First-principles data

Within r2SCAN meta-GGA, triclinic Co2CsKO4 in P1, no. 1 is found to have a volumetric mass density of 4.43 g cm⁻³, an energy relative to competing phases of 58 meV atom⁻¹ and a cohesive energy of 4.20 eV/atom.
tetragonal FeMn2O4 in I41/amd, no. 141 was studied in r2SCAN meta-GGA, where its volumetric mass density equals 5.08 g cm⁻³, its energy relative to competing phases equals -2 meV atom⁻¹, its cohesive energy equals 5.15 eV/atom and its N(EF) equals 0.46 per eV per atom.
trigonal Cs4Fe2O3S2 in P-3m1, no. 164 was studied in r2SCAN+rVV10, where its volumetric mass density equals 4.30 g cm⁻³ and its cohesive energy equals 4.08 eV/atom.
Within r2SCAN meta-GGA, Lu2Zr3Ga4 in Cmcm is found to have a volumetric mass density of 8.16 g cm⁻³, a cohesive energy of 4.68 eV/atom and a N(EF) of 0.92 per eV per atom.